Calculated properties

monoclinic hafnium(IV) oxide, bromine replacing oxygen (Br_{O}), O site, CN = 3 (Hf), d_avg = 2.08 Å, M = 1 μB (q = +4), 0 μB (q = +3) by r2SCAN (remark: it has rearranged away from the named sites; one charge is never the lowest (negative U); one charge would lose its carrier to a band; such energies were too low in their lab check) => vertical photoluminescence energy for electron capture at charge +4 4.18 eV